Crystal; Symmetry; System; Functional; Remark; Result
Ni4AlGe; Pmc21; -; vdW-DF-cx; -; density of states N(E) averaged over approximately E_F ± 0.4 eV 0.521 states/eV per atom
La2Sc2Bi2P; No. 139; Sb dopant on a Bi site (SbBi), 1 in every 10 substituted; DFT-HSE06; -; density of states N(E) averaged over approximately E_F ± 0.4 eV 0.662 states/eV per atom
La6In2C; No. 225; -; DFT-PBEsol; -; density of states N(E) averaged over approximately E_F ± 0.4 eV 0.994 states/eV per atom
ScFeCo2C; No. 123; neutral vacancy on the Co sublattice (VCo), 30 atoms/cell; DFT-PBEsol; -; "density of states N(E) averaged over approximately E_F ± 0.4 eV 0.784 states/eV per atom; spin polarization near E_F -20.37 %; net spin magnetisation per cell 4.932 μB; largest single-site spin moment (m_max) 0.605 μB"
Ca4Ga2Al; No. 166; -; PBEsol+D3(BJ); -; density of states N(E) averaged over approximately E_F ± 0.4 eV 0.641 states/eV per atom
Mn2FeCoN4; I-4; Cu substituting for Co, 1 in 4; DFT-HSE06; -; density of states N(E) averaged over approximately E_F ± 0.4 eV 0.287 states/eV per atom
Ba5Ca; No. 189; -; DFT-HSE06; -; density of states N(E) averaged over approximately E_F ± 0.4 eV 1.449 states/eV per atom
Zr5Pb3As; No. 193; Zn dopant on an As site (ZnAs), 1 in every 4 substituted; DFT-PBEsol; -; density of states N(E) averaged over approximately E_F ± 0.4 eV 0.566 states/eV per atom
Cr2RhN; No. 187; neutral Cr on the Rh site (CrRh), 36 atoms/cell; DFT-HSE06; -; density of states N(E) averaged over approximately E_F ± 0.4 eV 0.590 states/eV per atom
ZrTa4C3; No. 194; -; rev-vdW-DF2; -; density of states N(E) averaged over approximately E_F ± 0.4 eV 0.507 states/eV per atom
La9In3O2; P-3m1; Sn substituting for In (site 2 of 2), 1 in 6; MS-PBEl; -; density of states N(E) averaged over approximately E_F ± 0.4 eV 0.923 states/eV per atom
SrMnSb2; No. 129; Cd dopant on a Sb site (CdSb) (8-fold site), 1 in every 16 substituted; DFT-PBEsol; not the ground state; "density of states N(E) averaged over approximately E_F ± 0.4 eV 0.744 states/eV per atom; spin polarization near E_F -13.27 %; net spin magnetisation per cell 27.77 μB; largest single-site spin moment (m_max) 3.407 μB"
Sc3Cu2Zn3; No. 189; -; OFR2; -; density of states N(E) averaged over approximately E_F ± 0.4 eV 0.778 states/eV per atom
A15 niobium stannide; -; -; OFR2; -; density of states N(E) averaged over approximately E_F ± 0.4 eV 1.174 states/eV per atom
WCrB; No. 62; -; r²SCAN+rVV10; -; density of states N(E) averaged over approximately E_F ± 0.4 eV 0.609 states/eV per atom
Zr3Ir; C2; -; vdW-DF3-opt2; -; density of states N(E) averaged over approximately E_F ± 0.4 eV 1.175 states/eV per atom
CaNiGe; No. 129; Ga dopant on a Ge site (GaGe), 1 in every 8 substituted; vdW-DF2; -; density of states N(E) averaged over approximately E_F ± 0.4 eV 0.826 states/eV per atom
NbRuGe; P-6m2; neutral Ru vacancy, 36-atom cell; r²SCAN+D3(BJ)-ATM; -; density of states N(E) averaged over approximately E_F ± 0.4 eV 0.549 states/eV per atom
TaW3Mo4; No. 47; neutral vacancy on the Ta sublattice (VTa), 32 atoms/cell; DFT-r2SCAN; -; density of states N(E) averaged over approximately E_F ± 0.4 eV 0.546 states/eV per atom
ω-titanium; -; Sr on a lattice site (SrTi) (11-fold site), 1 in every 36 substituted; DFT-HSE06; -; density of states N(E) averaged over approximately E_F ± 0.4 eV 0.642 states/eV per atom
Ti7PtAg4; No. 12; -; DFT (LDA); -; "density of states N(E) averaged over approximately E_F ± 0.4 eV 1.311 states/eV per atom; spin polarization near E_F 1.61 %; largest single-site spin moment (m_max) 0.600 μB"
Ta5AlSi2; No. 140; neutral interstitial H atom (H_i), 32 atoms/cell; DFT-PBEsol; -; density of states N(E) averaged over approximately E_F ± 0.4 eV 0.285 states/eV per atom
PtNi3Cu2Al4; No. 156; Ga dopant on an Al site (GaAl) (next to 3 Al, 2 Ni and 3 Pt), 1 in every 16 substituted; r²SCAN+SOC; -; density of states N(E) averaged over approximately E_F ± 0.4 eV 0.471 states/eV per atom
Ga3Al3N4As2; P3m1; -; TM; -; density of states N(E) averaged over approximately E_F ± 0.4 eV 0.116 states/eV per atom
Ba3Hf2InO9; No. 164; -; SCAN+rVV10; -; density of states N(E) averaged over approximately E_F ± 0.4 eV 0.690 states/eV per atom
MgZn2-type YbOs2; -; -; TM; -; density of states N(E) averaged over approximately E_F ± 0.4 eV 0.951 states/eV per atom
CV2; No. 164; -; DFT-HSE06; -; density of states N(E) averaged over approximately E_F ± 0.4 eV 0.342 states/eV per atom
CaLa2Te3; No. 164; -; HISS; -; density of states N(E) averaged over approximately E_F ± 0.4 eV 0.355 states/eV per atom
AlB3P4; No. 160; -; DFT-PBEsol; -; density of states N(E) averaged over approximately E_F ± 0.4 eV 0.128 states/eV per atom
Ag3In2Sb2; No. 2; -; DFT-PBEsol; doubtful: the cells may differ in a second way, such as a distortion that only some of them made, so their differences needn't come from the stated change; density of states N(E) averaged over approximately E_F ± 0.4 eV 0.345 states/eV per atom
YAg4Al8; C2/m; neutral Al vacancy (12-fold site), 26-atom cell; DFT-r2SCAN; -; density of states N(E) averaged over approximately E_F ± 0.4 eV 0.261 states/eV per atom
Y3Zn2Al7; R-3m; neutral Zn-on-Al antisite (6-fold site), 48-atom cell; r²SCAN+SOC; -; density of states N(E) averaged over approximately E_F ± 0.4 eV 0.310 states/eV per atom